DFT results

crystal; system; theory; remark; local moment on the Pd atom (charge 0, in its PAW sphere) [μB]; local moment on the Pd atom (charge -1, in its PAW sphere) [μB]; local moment on the Pd atom (charge -2, in its PAW sphere) [μB]
c-BN; Pd-on-B substitution (Pd_B); r2SCAN meta-GGA; the spin is unsure; 1.30; 0.95; 0.51